DFT results

Within vdW-DF2, LaBiSc2O6 (P-3m1) is found to have an electron band mass of 0.54 m₀.

cubic indium trifluoride (Pm-3m) (-3.6% (001) biaxial strain, out-of-plane dimension fixed) was studied in r2SCAN meta-GGA, where its electron band mass equals 0.45 m₀.

Within LDA (VWN), rhombohedral InAl4N5 (R-3m) ((0001) biaxial strain, ε = -2.25%) is found to have an electron band mass of 0.54 m₀.

Within r2SCAN meta-GGA, PbSi9 (I-4) (+5.4% shear strain between [110] and [001]) (remark: doubtful: the gap is so narrow that the bands may be inverted) is found to have an electron band mass of 0.31 m₀.

tetragonal Ge2ZrTiO6 (P4/mmm) was studied in r2SCAN meta-GGA, where its electron band mass equals 0.28 m₀.

Within DFT (PBEsol), tetragonal Tl3GeF7 (P4/mbm) ((001) biaxial strain, ε = +0.8%) is found to have an electron band mass of 0.50 m₀.

beta-zinc pyrovanadate (-2.4% axial strain in the [100] direction) was studied in r2SCAN meta-GGA, where its electron band mass equals 1.46 m₀.

Within revTPSS, Ca2Br3Cl (Pm) (-1.2% uniaxial strain along [001]) is found to have an electron band mass of 0.77 m₀.

trigonal MgZnO2 (P3m1) (uniaxially strained by +1.6% along [0001], zero transverse strain) was studied in DFT (PBE), where its electron band mass equals 0.25 m₀.

tetragonal KSc2TaO6 (P4mm) was studied in DFT (PBE) (remark: doubtful), where its electron band mass equals 0.98 m₀.

Within GFN1-xTB (tight binding), trigonal Mo4SSe7 (P3m1) (remark: doubtful: it relaxed to a cell whose proportions differ from the given one's by over 8%) is found to have an electron band mass of 0.89 m₀.

tetragonal Ba2ZrPbO6 (P4/mmm) was studied in WC, where its electron band mass equals 0.28 m₀.

Within DFT-LDA, rhombohedral Sn3PO4F3 (R3) (+1% (0001) biaxial strain, out-of-plane dimension fixed) (remark: doubtful) is found to have an electron band mass of 0.91 m₀.

Within mBJ, tetragonal CsLiZnF4 (P4/mmm) (P = 4 GPa) is found to have an electron band mass of 0.68 m₀.

Within r2SCAN meta-GGA, BaCaZr2O6 (P4/mmm) is found to have an electron band mass of 0.52 m₀.

tetragonal Cd2ZnSSe2 (I-4m2) was studied in DFT-LDA, where its electron band mass equals 0.06 m₀.

rhombohedral GaLuO3 (R3c) was studied in DFT-LDA, where its electron band mass equals 0.36 m₀.

monoclinic yttrium orthoniobate was studied in r²SCAN+rVV10 (remark: doubtful), where its electron band mass equals 1.49 m₀.

orthorhombic SrCaTi2O6 (Cmmm) was studied in r²SCAN+D3(BJ)-ATM, where its electron band mass equals 0.61 m₀.

tetragonal Pb3STe2 (I4/mmm) ((001) biaxial strain, ε = +0.8%) was studied in DFT (PBE), where its electron band mass equals 0.17 m₀.

2H-tungsten(IV) telluride was studied in optB88-vdW, where its electron band mass equals 0.47 m₀.

Within DFT (PBEsol), brookite titanium(IV) oxide (Pbca) ((001) biaxial strain, ε = -0.5%) is found to have an electron band mass of 1.39 m₀. Experiment gives unstrained TiO2 (anatase, I41/amd) an electron mass of 1 m_e (approximate).

A sheet of Hf2Zr2Se3S5 (-1.5% biaxial strain in its plane) was studied in DFT (PBE), where its electron band mass equals 0.36 m₀.

zinc-blende AlAs (F-43m) was studied in DFT-LDA, where its electron band mass equals 0.31 m₀. As measured, it has an electron mass of 0.71 m_e (zinc blende, density-of-states).

alpha-potassium tetrahydridoborate (F-43m) (uniaxially strained by +2% along [110], zero transverse strain) was studied in DFT (PBE) (remark: doubtful), where its electron band mass equals 0.70 m₀.

Within DFT (PBEsol), tetragonal TiWO5 (I4mm) (remark: doubtful) is found to have an electron band mass of 0.37 m₀.

Within PBE+D3(BJ), trigonal WMoSe2Te2 (P3m1) (+4.5% [11-20]/[0001] shear strain) (remark: doubtful: the differences between the cells may be largely numerical noise or rounding) is found to have an electron band mass of 0.47 m₀.

matlockite-type BaFI (P4/nmm) (uniaxially strained by +1.6% along [100], zero transverse strain) was studied in mBJ, where its electron band mass equals 0.54 m₀.

Within DFT (PBE), tetragonal Pb2ZrHfO6 (P4mm) is found to have an electron band mass of 0.33 m₀.

monoclinic Na5InSe2S2 (P21) was studied in DFT (PBEsol), where its electron band mass equals 0.23 m₀.

monoclinic yttrium oxyorthogermanate (C2/c) ((100) biaxial strain, ε = +2.4%) was studied in DFT (PBEsol), where its electron band mass equals 0.46 m₀.

trigonal GaAlP2 (P3m1) ((11-20) biaxial strain, ε = +1.2%) was studied in DFT-LDA (remark: doubtful), where its electron band mass equals 0.28 m₀.